Simulation summary

Crystal & Symmetry & System & Theory & Result \\
\hline
ordered GeS$_{0.5}$Se$_{0.5}$ & - & freestanding sheet & GGA-PBEsol & electron affinity χ 3.48 eV \\
D0c Pt$_{3}$Al & - & point defect $\mathrm{Ge_{Al}}$, 1 of 8 replaced & r²SCAN & density of states N(E) averaged over approximately E$_{F}$ ± 0.4 eV 0.478 states/eV per atom \\
Y$_{2}$Sc$_{2}$AlInN$_{6}$ & Cm, #8 & - & r²SCAN & mean Sc–neighbor distance (6 nearest neighbors) 2.265 Å; mean Al–neighbor distance (6 nearest neighbors) 2.209 Å \\
CoCuAl & F-43m & - & GGA-PBE & min. optical phonon freq. at Γ (imag. as negative) 204.0 cm⁻¹ \\